{"compound": "Bi2Cl7Se2", "space_group": "P4/n, no. 85", "method": "HSE06", "calculated band gap [eV]": 2.17}
{"compound": "Li2BeSiS4", "space_group": "P-42c", "method": "HSE06", "V/N [Å³ per atom]": 17.5}